When a surface Zn atom (bonded to 3 O, and to Cl of the adsorbate; 1.7 Å below the adsorbate-free surface's top heavy atom) beside intact adsorbed MoO2Cl2 on bare amorphous InGaZnO4 (coverage 0.86 per nm²) is calculated with r2SCAN on r2SCAN+rVV10 geometries (remark: one small patch, and a learned potential made the glass; partly dissociated, with a bond stretched by over 18%; at best metastable, as a reacted form is lower), the ground-state q_Bader(Zn) is 1.26 e and the Bader charge on Zn in the core-hole state, including the charge of the hole is 1.84 e.
We ran r2SCAN+rVV10 on one Zn atom on free-standing graphene with a four-atom hole (one C and its three neighbours) whose 6 rim atoms each carry one H (where it lands) and found that its net Bader charge of Zn is 0.03 e, its Zn magnetic moment (Hirshfeld) is 0.00 Bohr magnetons, its M_tot is 2 Bohr magnetons, its d_min(Zn–H) is 3.20 Å and its d_min(Zn–C) is 3.43 Å.